Relaxed structures from a DFT study of Mg on In's site next to Mg on In's site in In2O3 (Ia-3)

They can include metastable forms and reference structures, such as a clean host or a free molecule. Learned potentials proposed many of the starting structures, and made any amorphous part.

A periodic cell (In62Mg2O96), relaxed in HSE06:
160
Lattice="-10.1395 0 10.1395 -10.1395 0 -10.1395 0 -10.1395 -10.1395" pbc="T T T"
In -10.5 -10.137 -17.755
O -8.949 -9.024 -16.783
O -11.718 -8.943 -16.318
In -10.155 -7.607 -15.567
In -7.628 -9.815 -15.248
O -13.646 -8.943 -14.081
O -9.039 -8.585 -14.025
O -11.236 -6.626 -14.002
O -6.281 -9.06 -13.718
In -7.588 -7.668 -12.717
In -12.661 -7.601 -12.674
In -10.463 -5.065 -12.668
O -11.321 -9.016 -11.699
O -8.794 -6.2 -11.68
O -4.549 -8.074 -11.524
O -5.646 -7.082 -11.533
O -8.556 -8.941 -11.267
O -14.084 -8.569 -11.336
O -11.637 -6.25 -11.254
O -11.255 -3.488 -11.333
In -10.115 -7.617 -10.477
In -12.672 -9.795 -10.14
In -12.665 -4.714 -10.144
Mg -2.45 -9.876 -10.01
In -7.655 -5.37 -10.045
In -15.212 -7.602 -9.805
In -10.167 -2.507 -9.779
Mg -5.046 -7.633 -9.569
O -13.637 -6.26 -9.05
O -16.778 -8.955 -9.049
O -6.643 -8.933 -9.008
O -3.518 -6.264 -9.006
O -8.6 -3.838 -9.006
O -14.092 -3.491 -8.958
O -11.704 -1.212 -9.02
O -11.249 -8.576 -8.943
O -1.102 -8.6 -8.929
O -9.058 -6.623 -8.925
O -3.853 -9.039 -8.694
O -6.273 -6.199 -8.676
O -14.017 -9.022 -8.583
O -16.402 -6.188 -8.581
O -11.342 -3.97 -8.567
O -8.936 -1.105 -8.564
In -5.373 -10.105 -7.652
In -2.554 -7.638 -7.652
In -17.751 -7.608 -7.623
In -12.678 -7.604 -7.618
In -7.598 -7.619 -7.615
In -14.866 -5.059 -7.625
In -9.815 -5.06 -7.578
In -4.729 -5.097 -7.629
In -12.675 -2.515 -7.615
In -7.608 -2.527 -7.594
O -6.266 -3.977 -6.654
O -8.955 -9.026 -6.625
O -11.336 -6.196 -6.636
O -1.197 -6.191 -6.635
O -16.402 -3.957 -6.635
O -14.014 -1.098 -6.636
O -16.322 -8.575 -6.292
O -6.183 -8.569 -6.254
O -14.099 -6.636 -6.291
O -3.959 -6.645 -6.258
O -9.021 -3.508 -6.253
O -11.253 -1.564 -6.253
O -11.726 -8.942 -6.176
O -18.7 -6.271 -6.176
O -8.567 -6.268 -6.192
O -13.644 -3.865 -6.201
O -3.506 -3.881 -6.193
O -6.629 -1.205 -6.196
In -10.135 -7.611 -5.411
In -5.065 -2.553 -5.424
In -15.211 -2.514 -5.431
In -7.606 -9.807 -5.065
In -12.655 -5.394 -5.103
In -2.53 -5.41 -5.074
In -17.74 -4.732 -5.074
In -7.599 -4.735 -5.067
In -12.676 -0.338 -5.068
In -15.203 -7.613 -4.753
In -5.071 -7.603 -4.716
In -10.141 -2.533 -4.723
O -11.701 -3.869 -3.956
O -8.576 -1.202 -3.958
O -13.654 -8.943 -3.899
O -9.041 -8.584 -3.862
O -11.241 -6.625 -3.882
O -16.76 -6.266 -3.913
O -6.636 -6.268 -3.942
O -1.567 -3.861 -3.939
O -16.323 -3.499 -3.884
O -6.185 -3.505 -3.882
O -14.094 -1.569 -3.875
O -3.963 -1.564 -3.885
O -13.982 -6.166 -3.576
O -6.275 -9.035 -3.482
O -3.865 -6.173 -3.484
O -19.077 -3.974 -3.493
O -8.942 -3.959 -3.497
O -11.337 -1.11 -3.495
In -15.477 -5.054 -2.603
In -4.772 -0.01 -2.558
In -9.858 -10.117 -2.507
In -12.669 -7.571 -2.55
In -7.625 -7.608 -2.526
In -10.482 -5.065 -2.528
In -5.409 -5.056 -2.526
In -17.754 -2.553 -2.539
In -12.662 -2.528 -2.53
In -7.611 -2.542 -2.525
In -2.538 -2.472 -2.502
In -14.868 -0.008 -2.533
In -9.795 -0.01 -2.534
O -8.966 -6.2 -1.553
O -14 -3.949 -1.576
O -3.868 -3.898 -1.564
O -16.405 -1.178 -1.568
O -6.291 -1.108 -1.574
O -11.483 -9.018 -1.519
O -6.194 -6.637 -1.198
O -11.257 -3.507 -1.185
O -19.166 -1.583 -1.196
O -9.027 -1.557 -1.185
O -8.628 -8.961 -1.11
O -11.728 -6.256 -1.125
O -16.731 -4.04 -1.138
O -6.624 -3.87 -1.111
O -13.648 -1.19 -1.115
O -3.529 -1.011 -1.111
In -10.195 -7.624 -0.321
In -15.201 -2.557 -0.347
In -5.045 -2.474 -0.348
In -7.613 -5.41 -0.003
In -12.685 -4.747 0.024
In -17.76 -0.356 -0.005
In -7.595 -0.325 0.025
In -10.14 -2.535 0.35
O -8.573 -3.873 1.123
O -11.711 -1.192 1.119
O -9.03 -6.632 1.193
O -14.095 -3.498 1.191
O -16.329 -1.583 1.179
O -6.184 -1.564 1.193
O -11.333 -3.951 1.573
O -8.952 -1.115 1.574
In -9.799 -5.073 2.541
In -12.676 -2.538 2.536
In -7.602 -2.527 2.538
In -15.553 -0.006 2.515
In -10.489 -0.004 2.544
O -14.019 -1.113 3.5
O -9.023 -3.506 3.887
O -11.263 -1.564 3.883
O -6.63 -1.185 3.945
In -12.688 -0.34 5.072
In -10.147 -2.534 5.419
O -8.592 -1.2 6.198
O -11.345 -1.097 6.637

A periodic cell (In62Mg2O96, charge -2), relaxed in HSE06:
160
Lattice="-10.1395 0 10.1395 -10.1395 0 -10.1395 0 -10.1395 -10.1395" pbc="T T T"
O -8.952 -9.023 -16.778
O -11.707 -8.945 -16.329
In -10.14 -7.603 -15.552
In -7.601 -9.796 -15.211
O -13.635 -8.943 -14.093
O -9.024 -8.576 -14.018
O -11.253 -6.634 -14.022
O -6.262 -9.018 -13.644
In -14.854 -10.131 -12.666
In -9.803 -10.133 -12.666
In -7.611 -7.603 -12.67
In -12.67 -7.578 -12.644
In -10.514 -5.057 -12.628
O -11.343 -9.034 -11.711
O -8.942 -6.182 -11.703
O -8.58 -8.941 -11.25
O -14.1 -8.569 -11.34
O -3.955 -8.565 -11.327
O -6.183 -6.634 -11.331
O -11.266 -3.499 -11.336
O -11.719 -6.243 -11.248
In -10.189 -7.58 -10.463
In -12.687 -9.759 -10.098
In -2.536 -9.793 -10.142
In -7.612 -5.415 -10.138
Mg -12.687 -4.767 -10.116
In -15.134 -7.557 -9.755
In -5.072 -7.603 -9.792
In -10.166 -2.567 -9.806
O -16.777 -8.938 -9.031
O -6.635 -8.943 -9.022
O -13.611 -6.251 -9.028
O -3.5 -6.26 -9.025
O -8.561 -3.877 -9.023
O -11.703 -1.174 -9.027
O -11.271 -8.557 -8.939
O -1.116 -8.564 -8.948
O -9.013 -6.634 -8.946
O -14.083 -3.496 -8.945
O -14.006 -9.016 -8.554
O -3.877 -9.019 -8.57
O -16.419 -6.174 -8.563
O -6.256 -6.185 -8.572
O -11.329 -3.952 -8.59
O -8.949 -1.121 -8.578
In -15.529 -10.12 -7.619
In -10.521 -10.096 -7.616
In -17.736 -7.607 -7.613
Mg -12.682 -7.573 -7.635
In -7.611 -7.599 -7.601
In -2.533 -7.604 -7.606
In -14.794 -5.098 -7.641
In -9.841 -5.077 -7.611
In -4.723 -5.068 -7.603
In -12.67 -2.565 -7.641
In -7.609 -2.536 -7.609
In -10.485 -0.008 -7.609
O -8.937 -9.028 -6.644
O -11.337 -6.209 -6.647
O -1.193 -6.185 -6.643
O -16.386 -3.964 -6.646
O -6.26 -3.953 -6.637
O -14.012 -1.114 -6.643
O -16.338 -8.578 -6.261
O -6.179 -8.572 -6.264
O -14.08 -6.652 -6.268
O -3.952 -6.64 -6.268
O -9.021 -3.503 -6.261
O -11.258 -1.567 -6.268
O -11.723 -8.947 -6.197
O -18.713 -6.267 -6.187
O -8.57 -6.264 -6.185
O -13.625 -3.869 -6.176
O -3.503 -3.885 -6.188
O -6.634 -1.191 -6.193
In -10.183 -7.618 -5.45
In -15.195 -2.553 -5.431
In -5.068 -2.53 -5.41
In -7.612 -9.791 -5.075
In -12.666 -5.451 -5.115
In -2.53 -5.418 -5.066
In -17.735 -4.724 -5.076
In -7.608 -4.73 -5.073
In -12.68 -0.348 -5.078
In -15.192 -7.593 -4.753
In -5.064 -7.607 -4.721
In -10.145 -2.541 -4.731
O -16.777 -6.264 -3.954
O -11.71 -3.887 -3.957
O -1.571 -3.877 -3.964
O -8.575 -1.192 -3.952
O -13.649 -8.947 -3.94
O -9.029 -8.569 -3.885
O -11.254 -6.646 -3.866
O -6.629 -6.26 -3.949
O -16.322 -3.501 -3.877
O -6.191 -3.503 -3.88
O -14.096 -1.568 -3.877
O -3.947 -1.567 -3.876
O -6.264 -9.027 -3.506
O -14.013 -6.181 -3.493
O -3.877 -6.189 -3.516
O -19.089 -3.96 -3.501
O -8.948 -3.954 -3.501
O -11.332 -1.12 -3.509
In -12.68 -7.601 -2.538
In -7.599 -7.602 -2.535
In -15.552 -5.071 -2.539
In -10.49 -5.074 -2.545
In -5.394 -5.064 -2.515
In -2.542 -2.562 -2.504
In -17.75 -2.538 -2.534
In -12.674 -2.534 -2.539
In -7.602 -2.535 -2.531
In -4.727 -0.005 -2.537
O -11.334 -9.019 -1.567
O -8.948 -6.184 -1.568
O -14.014 -3.951 -1.565
O -3.88 -3.961 -1.558
O -16.402 -1.114 -1.572
O -6.263 -1.12 -1.563
O -6.179 -6.641 -1.187
O -11.253 -3.501 -1.193
O -19.158 -1.563 -1.19
O -9.029 -1.567 -1.194
O -8.577 -8.945 -1.121
O -11.708 -6.26 -1.111
O -16.769 -3.876 -1.117
O -6.653 -3.874 -1.112
O -13.635 -1.188 -1.11
O -3.509 -1.177 -1.116
In -10.14 -7.602 -0.35
In -5.04 -2.567 -0.331
In -15.205 -2.525 -0.347
In -7.592 -5.421 0.004
In -12.672 -4.72 0
In -17.744 -0.34 0.005
In -7.609 -0.343 0.001
In -10.143 -2.524 0.353
O -8.578 -3.876 1.115
O -11.717 -1.204 1.113
O -9.032 -6.636 1.192
O -14.093 -3.503 1.193
O -16.321 -1.566 1.192
O -6.192 -1.561 1.188
O -11.334 -3.96 1.568
O -8.956 -1.11 1.573
In -9.79 -5.07 2.534
In -12.671 -2.532 2.541
In -7.596 -2.54 2.532
In -5.414 -0.006 2.534
O -14.018 -1.129 3.508
O -9.019 -3.507 3.876
O -11.25 -1.579 3.872
O -6.634 -1.195 3.956
In -12.662 -0.327 5.062
In -10.148 -2.542 5.419
O -8.572 -1.196 6.182
O -11.336 -1.119 6.641
In -9.798 -0.001 7.598

A periodic cell (In62Mg2O96), relaxed in DD-r2SCAN (23.2% exact exchange):
160
Lattice="-10.079 0 10.079 -10.079 0 -10.079 0 -10.079 -10.079" pbc="T T T"
In -10.438 -10.076 -17.649
O -8.895 -8.972 -16.683
O -11.65 -8.886 -16.217
In -10.095 -7.561 -15.473
In -7.583 -9.756 -15.156
O -13.565 -8.887 -13.997
O -8.988 -8.532 -13.939
O -11.166 -6.586 -13.915
O -6.246 -9.006 -13.633
In -12.586 -7.555 -12.596
In -7.545 -7.62 -12.64
In -10.399 -5.035 -12.59
O -11.256 -8.965 -11.628
O -8.743 -6.158 -11.612
O -4.524 -8.024 -11.457
O -5.62 -7.029 -11.462
O -14.004 -8.516 -11.269
O -11.184 -3.467 -11.267
O -8.506 -8.885 -11.196
O -11.57 -6.215 -11.182
In -10.055 -7.572 -10.412
In -12.597 -9.737 -10.078
In -12.591 -4.686 -10.083
Mg -2.436 -9.815 -9.952
In -7.607 -5.34 -9.987
In -15.122 -7.556 -9.745
In -10.106 -2.491 -9.721
Mg -5.016 -7.586 -9.512
O -16.679 -8.898 -8.997
O -6.603 -8.875 -8.958
O -13.556 -6.224 -8.997
O -3.498 -6.228 -8.956
O -8.547 -3.814 -8.956
O -11.636 -1.205 -8.968
O -11.18 -8.524 -8.886
O -1.092 -8.546 -8.872
O -9.005 -6.583 -8.869
O -14.012 -3.469 -8.901
O -3.83 -8.987 -8.642
O -6.237 -6.159 -8.619
O -13.932 -8.97 -8.529
O -16.308 -6.147 -8.528
O -11.277 -3.947 -8.515
O -8.881 -1.095 -8.512
In -5.342 -10.044 -7.605
In -17.647 -7.562 -7.576
In -12.602 -7.558 -7.571
In -7.552 -7.571 -7.568
In -2.539 -7.592 -7.606
In -4.702 -5.066 -7.582
In -14.779 -5.027 -7.578
In -12.601 -2.498 -7.57
In -9.756 -5.028 -7.533
In -7.563 -2.511 -7.548
O -8.9 -8.973 -6.585
O -11.27 -6.156 -6.597
O -1.194 -6.151 -6.596
O -6.231 -3.955 -6.613
O -16.308 -3.935 -6.595
O -13.93 -1.088 -6.595
O -16.223 -8.522 -6.254
O -14.018 -6.595 -6.253
O -6.144 -8.517 -6.217
O -3.938 -6.605 -6.221
O -8.516 -6.232 -6.151
O -3.486 -3.855 -6.152
O -13.564 -3.839 -6.16
O -8.971 -3.485 -6.217
O -11.185 -1.555 -6.218
O -6.59 -1.198 -6.155
O -11.658 -8.885 -6.135
O -18.59 -6.235 -6.135
In -10.075 -7.564 -5.378
In -15.121 -2.498 -5.397
In -5.035 -2.536 -5.389
In -12.58 -5.361 -5.071
In -7.562 -9.748 -5.033
In -2.515 -5.376 -5.042
In -17.635 -4.703 -5.042
In -7.554 -4.706 -5.035
In -12.601 -0.335 -5.037
In -15.113 -7.566 -4.724
In -5.041 -7.557 -4.687
In -10.081 -2.517 -4.694
O -13.573 -8.887 -3.875
O -11.173 -6.584 -3.856
O -16.661 -6.229 -3.891
O -6.597 -6.231 -3.919
O -11.633 -3.843 -3.934
O -1.559 -3.835 -3.915
O -16.224 -3.476 -3.858
O -6.147 -3.482 -3.854
O -3.943 -1.554 -3.857
O -8.525 -1.196 -3.935
O -8.991 -8.531 -3.835
O -14.014 -1.559 -3.848
O -13.898 -6.127 -3.551
O -6.241 -8.983 -3.459
O -3.84 -6.133 -3.462
O -18.961 -3.951 -3.471
O -8.887 -3.937 -3.475
O -11.272 -1.099 -3.474
In -15.386 -5.022 -2.586
In -9.801 -10.056 -2.489
In -7.58 -7.561 -2.509
In -12.596 -7.524 -2.531
In -10.42 -5.034 -2.512
In -5.376 -5.025 -2.508
In -17.649 -2.537 -2.523
In -12.587 -2.511 -2.513
In -7.566 -2.525 -2.509
In -2.522 -2.456 -2.485
In -14.781 -0.007 -2.516
In -9.737 -0.009 -2.518
In -4.744 -0.007 -2.539
O -13.915 -3.927 -1.565
O -3.843 -3.876 -1.554
O -16.31 -1.166 -1.557
O -6.256 -1.096 -1.563
O -11.417 -8.966 -1.509
O -8.91 -6.158 -1.543
O -6.155 -6.596 -1.191
O -11.187 -3.484 -1.179
O -19.055 -1.572 -1.19
O -8.976 -1.547 -1.179
O -8.577 -8.903 -1.099
O -11.658 -6.218 -1.115
O -16.632 -4.01 -1.129
O -6.584 -3.842 -1.099
O -13.567 -1.185 -1.103
O -3.509 -1.006 -1.101
In -10.135 -7.575 -0.318
In -15.112 -2.541 -0.343
In -5.016 -2.457 -0.343
In -7.568 -5.375 -0.002
In -12.61 -4.717 0.024
In -17.654 -0.351 -0.005
In -7.551 -0.322 0.025
In -10.08 -2.518 0.348
O -8.522 -3.847 1.114
O -11.642 -1.186 1.111
O -8.98 -6.591 1.189
O -14.015 -3.476 1.188
O -16.23 -1.573 1.176
O -6.146 -1.554 1.19
O -11.268 -3.929 1.565
O -8.898 -1.103 1.565
In -9.742 -5.042 2.526
In -12.601 -2.522 2.523
In -7.558 -2.51 2.524
In -15.461 -0.006 2.502
In -10.427 -0.003 2.531
O -13.934 -1.102 3.481
O -8.973 -3.484 3.863
O -11.194 -1.554 3.86
O -6.593 -1.178 3.925
In -12.613 -0.336 5.044
In -10.087 -2.518 5.387
O -8.54 -1.193 6.16
O -11.28 -1.087 6.598

A periodic cell (In62Mg2O96, charge -2), relaxed in DD-r2SCAN (23.2% exact exchange):
160
Lattice="-10.079 0 10.079 -10.079 0 -10.079 0 -10.079 -10.079" pbc="T T T"
O -8.897 -8.972 -16.677
O -11.639 -8.89 -16.227
In -10.081 -7.558 -15.456
In -7.558 -9.738 -15.118
O -13.554 -8.887 -14.01
O -8.974 -8.525 -13.93
O -11.185 -6.595 -13.934
O -6.229 -8.967 -13.56
In -14.767 -10.071 -12.589
In -9.747 -10.073 -12.589
In -7.567 -7.558 -12.593
In -12.598 -7.532 -12.566
In -10.452 -5.026 -12.552
O -11.28 -8.981 -11.639
O -8.887 -6.142 -11.633
O -14.021 -8.518 -11.272
O -3.935 -8.514 -11.26
O -6.144 -6.595 -11.264
O -11.195 -3.475 -11.272
O -8.531 -8.885 -11.178
O -11.65 -6.206 -11.178
In -10.129 -7.534 -10.399
In -2.522 -9.736 -10.08
In -7.567 -5.382 -10.077
Mg -12.611 -4.74 -10.055
In -12.612 -9.701 -10.037
In -5.043 -7.558 -9.733
In -15.046 -7.513 -9.696
In -10.106 -2.551 -9.747
O -16.676 -8.881 -8.979
O -6.596 -8.888 -8.971
O -13.529 -6.215 -8.976
O -3.48 -6.226 -8.973
O -8.51 -3.852 -8.97
O -11.634 -1.169 -8.974
O -11.2 -8.507 -8.882
O -1.108 -8.513 -8.891
O -8.961 -6.595 -8.89
O -14.004 -3.473 -8.886
O -13.921 -8.964 -8.501
O -3.853 -8.969 -8.518
O -16.324 -6.134 -8.509
O -6.221 -6.146 -8.519
O -11.264 -3.93 -8.538
O -8.894 -1.111 -8.524
In -15.436 -10.059 -7.571
In -10.459 -10.037 -7.568
In -17.631 -7.561 -7.566
In -7.567 -7.555 -7.555
In -2.519 -7.559 -7.559
Mg -12.606 -7.528 -7.588
In -14.706 -5.068 -7.593
In -9.783 -5.048 -7.565
In -4.697 -5.038 -7.556
In -12.594 -2.549 -7.593
In -7.564 -2.521 -7.562
In -10.423 -0.008 -7.562
O -8.882 -8.979 -6.604
O -11.272 -6.169 -6.606
O -1.189 -6.145 -6.602
O -16.291 -3.944 -6.605
O -6.226 -3.933 -6.596
O -13.926 -1.105 -6.602
O -11.655 -8.892 -6.156
O -16.239 -8.528 -6.224
O -6.14 -8.521 -6.228
O -14 -6.612 -6.231
O -3.933 -6.601 -6.232
O -8.971 -3.483 -6.224
O -11.189 -1.558 -6.231
O -6.596 -1.187 -6.151
O -18.602 -6.231 -6.145
O -8.52 -6.231 -6.144
O -3.483 -3.86 -6.147
O -13.544 -3.843 -6.134
In -10.123 -7.573 -5.415
In -15.105 -2.538 -5.396
In -5.039 -2.516 -5.376
In -12.591 -5.418 -5.083
In -7.568 -9.735 -5.044
In -2.516 -5.385 -5.034
In -17.63 -4.697 -5.045
In -7.564 -4.704 -5.041
In -12.605 -0.346 -5.045
In -5.035 -7.562 -4.692
In -15.102 -7.549 -4.724
In -10.086 -2.527 -4.702
O -13.569 -8.893 -3.918
O -8.978 -8.518 -3.858
O -16.678 -6.229 -3.932
O -6.591 -6.226 -3.927
O -11.642 -3.863 -3.935
O -1.563 -3.852 -3.943
O -6.153 -3.483 -3.853
O -14.016 -1.558 -3.85
O -8.526 -1.188 -3.93
O -11.184 -6.607 -3.84
O -16.223 -3.48 -3.85
O -3.928 -1.558 -3.849
O -6.23 -8.977 -3.484
O -13.927 -6.142 -3.471
O -3.854 -6.149 -3.494
O -18.974 -3.94 -3.479
O -8.893 -3.934 -3.479
O -11.268 -1.111 -3.486
In -12.605 -7.556 -2.522
In -7.555 -7.558 -2.518
In -15.459 -5.041 -2.523
In -10.428 -5.044 -2.528
In -5.363 -5.035 -2.498
In -17.646 -2.524 -2.517
In -12.599 -2.519 -2.522
In -7.558 -2.52 -2.515
In -2.528 -2.546 -2.489
In -4.701 -0.005 -2.52
O -11.269 -8.968 -1.557
O -8.893 -6.145 -1.557
O -13.929 -3.93 -1.554
O -16.307 -1.105 -1.561
O -6.23 -1.111 -1.552
O -3.856 -3.94 -1.548
O -6.142 -6.603 -1.18
O -11.184 -3.481 -1.187
O -19.047 -1.553 -1.183
O -8.98 -1.557 -1.188
O -8.527 -8.89 -1.11
O -11.639 -6.226 -1.1
O -16.67 -3.851 -1.106
O -6.615 -3.849 -1.101
O -13.554 -1.183 -1.1
O -3.489 -1.172 -1.105
In -10.08 -7.557 -0.346
In -5.012 -2.551 -0.328
In -15.115 -2.51 -0.343
In -7.548 -5.389 0.006
In -12.598 -4.693 0.001
In -17.638 -0.337 0.006
In -7.566 -0.341 0.003
In -10.084 -2.509 0.351
O -8.528 -3.851 1.106
O -11.648 -1.199 1.105
O -8.982 -6.597 1.189
O -14.013 -3.482 1.189
O -16.222 -1.557 1.189
O -6.154 -1.553 1.184
O -11.27 -3.939 1.56
O -8.901 -1.102 1.566
In -9.733 -5.04 2.52
In -12.597 -2.517 2.527
In -7.551 -2.525 2.518
In -5.382 -0.007 2.52
O -13.934 -1.121 3.489
O -11.181 -1.569 3.848
O -8.968 -3.486 3.852
O -6.595 -1.191 3.937
In -12.589 -0.325 5.033
In -10.089 -2.527 5.387
O -8.522 -1.192 6.144
O -11.272 -1.109 6.603
In -9.741 -0.002 7.555

A periodic cell (In62Mg2O96), relaxed in r2SCAN:
160
Lattice="-10.1569 0 10.1569 -10.1569 0 -10.1569 0 -10.1569 -10.1569" pbc="T T T"
In -10.52 -10.154 -17.784
O -8.966 -9.039 -16.814
O -11.742 -8.956 -16.344
In -10.173 -7.619 -15.593
In -7.642 -9.83 -15.273
O -13.668 -8.956 -14.104
O -9.056 -8.596 -14.048
O -11.255 -6.637 -14.025
O -6.292 -9.074 -13.739
In -7.601 -7.677 -12.736
In -12.684 -7.612 -12.694
In -10.482 -5.072 -12.688
O -11.342 -9.033 -11.72
O -8.815 -6.207 -11.703
O -4.548 -8.098 -11.54
O -5.668 -7.078 -11.544
O -14.111 -8.581 -11.355
O -11.273 -3.491 -11.352
O -8.569 -8.955 -11.284
O -11.662 -6.261 -11.27
In -10.133 -7.63 -10.494
In -12.694 -9.811 -10.156
In -12.689 -4.721 -10.161
In -7.666 -5.382 -10.064
Mg -2.456 -9.89 -10.028
In -15.239 -7.614 -9.82
In -10.185 -2.51 -9.794
Mg -5.055 -7.645 -9.59
O -16.809 -8.968 -9.065
O -13.66 -6.27 -9.066
O -6.649 -8.941 -9.03
O -11.268 -8.588 -8.957
O -3.53 -6.279 -9.028
O -8.612 -3.844 -9.023
O -14.118 -3.493 -8.971
O -11.729 -1.211 -9.038
O -1.106 -8.614 -8.944
O -9.073 -6.636 -8.939
O -3.859 -9.056 -8.716
O -6.281 -6.211 -8.687
O -14.041 -9.038 -8.594
O -16.432 -6.196 -8.593
O -11.362 -3.976 -8.579
O -8.952 -1.104 -8.576
In -5.381 -10.121 -7.665
In -2.56 -7.651 -7.665
In -17.784 -7.62 -7.635
In -12.699 -7.616 -7.63
In -7.61 -7.63 -7.628
In -14.892 -5.066 -7.637
In -9.83 -5.067 -7.591
In -4.739 -5.105 -7.641
In -12.697 -2.518 -7.627
In -7.622 -2.531 -7.606
O -6.279 -3.984 -6.665
O -8.969 -9.041 -6.638
O -11.355 -6.205 -6.649
O -1.203 -6.2 -6.649
O -16.432 -3.963 -6.647
O -14.037 -1.097 -6.647
O -16.351 -8.587 -6.303
O -6.192 -8.582 -6.265
O -3.967 -6.657 -6.269
O -14.124 -6.646 -6.301
O -9.039 -3.51 -6.263
O -11.272 -1.568 -6.264
O -11.748 -8.955 -6.185
O -18.733 -6.282 -6.185
O -8.58 -6.279 -6.201
O -13.667 -3.87 -6.209
O -3.512 -3.886 -6.202
O -6.642 -1.206 -6.203
In -10.153 -7.623 -5.42
In -5.074 -2.556 -5.431
In -15.237 -2.517 -5.439
In -7.62 -9.823 -5.072
In -12.677 -5.403 -5.11
In -2.535 -5.418 -5.081
In -17.771 -4.738 -5.082
In -7.613 -4.742 -5.073
In -12.698 -0.338 -5.075
In -15.229 -7.625 -4.761
In -5.08 -7.616 -4.722
In -10.159 -2.537 -4.729
O -11.724 -3.875 -3.962
O -8.589 -1.204 -3.964
O -13.675 -8.957 -3.908
O -9.059 -8.596 -3.866
O -11.261 -6.638 -3.887
O -16.791 -6.276 -3.922
O -6.65 -6.278 -3.948
O -1.574 -3.865 -3.943
O -16.351 -3.502 -3.889
O -6.196 -3.508 -3.885
O -14.12 -1.573 -3.879
O -3.972 -1.566 -3.887
O -14.006 -6.177 -3.578
O -6.288 -9.05 -3.485
O -3.872 -6.182 -3.488
O -19.11 -3.98 -3.498
O -8.957 -3.966 -3.5
O -11.358 -1.109 -3.498
In -15.505 -5.063 -2.606
In -4.78 -0.006 -2.558
In -9.877 -10.134 -2.508
In -12.694 -7.585 -2.55
In -7.639 -7.62 -2.529
In -10.502 -5.073 -2.531
In -5.419 -5.063 -2.528
In -17.786 -2.558 -2.541
In -12.685 -2.531 -2.532
In -7.625 -2.545 -2.527
In -2.543 -2.473 -2.504
In -14.895 -0.007 -2.535
In -9.811 -0.008 -2.538
O -8.981 -6.208 -1.555
O -14.024 -3.957 -1.578
O -3.874 -3.904 -1.567
O -16.435 -1.176 -1.57
O -6.303 -1.106 -1.576
O -11.507 -9.04 -1.515
O -6.204 -6.648 -1.199
O -11.276 -3.511 -1.186
O -19.202 -1.586 -1.197
O -9.044 -1.559 -1.186
O -8.643 -8.973 -1.109
O -11.75 -6.267 -1.124
O -16.763 -4.042 -1.138
O -6.636 -3.873 -1.108
O -13.672 -1.193 -1.113
O -3.531 -1.009 -1.106
In -10.214 -7.635 -0.32
In -15.229 -2.561 -0.345
In -5.054 -2.475 -0.347
In -7.627 -5.417 -0.002
In -12.708 -4.755 0.026
In -17.791 -0.355 -0.005
In -7.608 -0.324 0.027
In -10.158 -2.538 0.352
O -8.587 -3.877 1.125
O -11.733 -1.194 1.121
O -9.048 -6.643 1.197
O -14.122 -3.503 1.196
O -16.358 -1.586 1.184
O -6.194 -1.566 1.199
O -11.354 -3.958 1.578
O -8.967 -1.113 1.579
In -9.816 -5.081 2.547
In -12.699 -2.542 2.542
In -7.616 -2.529 2.543
In -15.581 -0.006 2.521
In -10.508 -0.002 2.55
O -14.044 -1.113 3.506
O -9.04 -3.508 3.894
O -11.282 -1.567 3.89
O -6.643 -1.185 3.953
In -12.711 -0.339 5.081
In -10.166 -2.537 5.43
O -8.606 -1.2 6.21
O -11.366 -1.097 6.649
